Task: estimate the ωB97M-V//ωB97X-D3(BJ) result for the gas-phase protolysis Ru(Me-amd)2(CO)2 + N2H4 → Ru(Me-amd)(NH2NH)(CO)2 + HMe-amd (HMe-amd: N,N'-dimethylacetamidine, Me-amd: N,N'-dimethylacetamidinate) (remark: this method missed its lab check on transition metals' reaction enthalpies).
Answer: enthalpy change of the reaction at 298 K 57.3 kJ mol⁻¹, Gibbs free energy of reaction at 100 °C and 1 bar 49.6 kJ mol⁻¹, Gibbs free energy of reaction at 200 °C and 1 bar 45.9 kJ mol⁻¹, Gibbs free energy of reaction at 300 °C and 1 bar 41.9 kJ mol⁻¹ and Gibbs free energy of reaction at 400 °C and 1 bar 37.6 kJ mol⁻¹

Q: What does harmonic transition-state theory on r2SCAN+rVV10//rev-vdW-DF2 give for the reaction Rh(C2H4)2(acac)* → Rh(C2H4)2* + acac* on Rh(111) precovered with 5.7 NH per nm² (1.57 nm² cell, acac: acetylacetonate) (remark: the same calculation in rev-vdW-DF2 missed its lab check on clean surfaces' barriers; the barrier may be far too high, as the path may not begin at the reactant's lowest pose; the slab's lower magnetic state isn't used; may be too fast, as any rise to the separated fragments isn't counted)?
A: The log10(k_f/s⁻¹) at 200 °C is 6.0, the log10(k_f/s⁻¹) at 300 °C is 7.0 and the log10(k_f/s⁻¹) at 400 °C is 7.7.

Task: estimate the r²SCAN result for the B_Ga-N_i complex in GaN (charge 0, Cs symmetry, local vibrational mode: the 7th highest of 10, in a phonon gap).
Answer: angle between the c axis and the displacement of the defect N atom 43 °

Q: What does vdW-DF2 give for PH3/Au(111), clean surface (0.86 intact molecules per nm²) (remark: the real surface's reconstruction is left out)?
A: The shortest interfacial P-Au bond, adsorbate P to substrate Au is 2.46 Å.

Task: estimate the r2SCAN+rVV10 result for anatase-phase TiO2 in which 1 In and 1 V replace Ti atoms in a cell of 16 formula units (stress-free P1 structure, lowest-energy arrangement identified) (remark: not checked against measurements).
Answer: maximum oxygen offset with respect to its site in the ideal structure 0.38 Å

Q: What does r²SCAN give for an In atom (bonded to 5 O; 3.84 Å from the defect) at an O vacancy (charge +2; the missing O was bonded to 2 Ga; nearest metals Ga at 1.6 Å, Ga at 2.7 Å, Zn at 2.8 Å, Ga at 3.1 Å and In at 3.5 Å) in amorphous In-Ga-Zn oxide (In:Ga:Zn = 1:3:2) (remark: such values missed their lab check, which had only other elements; a learned potential made the glass; includes a lasting rearrangement of the glass)?
A: The ¹¹⁵In nuclear quadrupole coupling constant (C_Q) is -199 MHz and the electric-field-gradient (EFG) asymmetry η is 0.88.

Task: estimate the r2SCAN+rVV10 result for a zero-bias junction of FE Hf0.5Zr0.5O2(001) (Pca2_1) with O-terminated IrO2(100) on both sides (8 cation planes thick, ordered alloy, rutile IrO2 strained to fit the film, abrupt single-domain model, polarization counted from cubic fluorite, with 1/2 N added for each outermost cation at its top interface, polarized away from the top interface, at the interface that the polarization points away from) (remark: not checked against measurements; an electrode reconstructed; the film reconstructed here).
Answer: surface density of contacts between the film's Hf and the electrode's O 1.3 per nm², shortest contact distance between film Hf and electrode O atoms 2.12 Å, ⟨d⟩ of Hf(film)–O(electrode) contacts 2.12 Å, surface density of contacts between the film's Zr and the electrode's Ir 5.0 per nm², shortest contact distance between film Zr and electrode Ir atoms 3.01 Å and ⟨d⟩ of Zr(film)–Ir(electrode) contacts 3.39 Å

Q: What does r2SCAN+rVV10 give for the band of the Si-O stretch of OH bonded to Si (mixed with the motion of the slab's own bonds; bend of OH bonded to Si; the higher in wavenumber of 2 such; 6 modes per cell) at the reacting site before the step O-MoOCl3* + NH3 → O-MoOCl2(NH2)* + HCl (earlier: MoOCl4 binds at O-H and loses Cl as HCl) on α-cristobalite SiO2(101) with 4.9 single silanols per nm² (1.6 nm² cell) (remark: not checked against measurements)?
A: The infrared band strength per cell for out-of-plane polarisation is 750 km/mol.

Task: estimate the r2SCAN+rVV10 result for a C atom (bonded to 3 H and Si; one of 2 alike) of intact adsorbed SiMe2(NMe2)2 on fluorinated monoclinic HfO2(001), with 7.6 bridging F per nm² (coverage 0.95 per nm²) (remark: one of several forms of this termination; the surface is metastable, as it has a lower form).
Answer: r(C-H) 1.09 Å, r(C-Si) 1.86 Å and perpendicular height above the outermost heavy atom of the adsorbate-free substrate 3.0 Å

Task: estimate the LAK on r2SCAN geometries result for an O atom (bonded to 3 In and 1 Ga; 3.65 Å from the defect) at an O vacancy (charge 0; the missing O was bonded to 2 In and 2 Ga; nearest metals Ga at 1.3 Å, In at 1.9 Å, In at 2.2 Å, Ga at 2.6 Å and Ga at 3.6 Å) in a-InGaO (In:Ga = 1:1) (remark: such values missed their lab check; a learned potential made the glass).
Answer: nuclear quadrupole coupling constant C_Q of ¹⁷O -3.15 MHz

Task: estimate the r2SCAN molecular dynamics result for the recoil ejection of F from the surface of initially clean Al(100) surface with F at a coverage of 9.4 × 10¹⁴ cm⁻² (single recoil event of 8.417 eV, outermost F knocked outward at 0° to the surface normal, 1 F-Al bond to the substrate, 1.27 nm² supercell at 0 K).
Answer: height of the F atom above its initial position at 6.05 fs 0.54 Å, height of the F atom above its initial position at 13.16 fs 1.06 Å, height of the F atom above its initial position at 20.34 fs 1.50 Å, height of the F atom above its initial position at 31.04 fs 2.02 Å and height of the F atom above its initial position at 44.13 fs 2.53 Å

Q: What does transition-state theory on HSE06-D3(BJ)//r2SCAN+rVV10 give for the etch step (*NH)2(*O)Si(OH) + HF(g) → (*NH)2(*O)SiF + H2O(g) (HF replacing OH) on amorphous Si2N2O surface with 1.7 NH2/nm², 3.4 OH/nm² and 3.4 NH/nm² (Si site with initial bond lengths Si-O 1.62, 1.66 Å and Si-N 1.70, 1.73 Å, breaking the 1.62 Å bond, 1.18 nm² cell) (remark: r2SCAN+rVV10 missed its lab check on barriers; its edge-sharing tetrahedra may be unusually reactive; one patch of a glass that a learned potential made; one site of one small amorphous model; the surface is metastable, as it has a lower form)?
A: The log10 of the rate constant in s⁻¹ for passage from the adsorbed state through the TS at 25 °C is -14.3, the log10 of the rate constant in s⁻¹ for passage from the adsorbed state through the TS at 250 °C is -2.8 and the log10 of the rate constant in s⁻¹ for passage from the adsorbed state through the TS at 600 °C is 3.3.